Calculated properties

According to DFT (LDA), ZrP$_{2}$O$_{6}$H$_{2}$ in P$\bar{3}$m1 (under biaxial strain of -1.6% in the (0001) plane) has a computed electronic band gap of 4.5 eV.